- an NbOI2-type monolayer of TaOFCl (F above, Cl below), in a form with no polar shift, on the polar form's lattice: r2SCAN+rVV10 (remark: not checked against measurements; it has no polar well) E_tot − E_tot(polar) 0.0 meV per 8-atom cell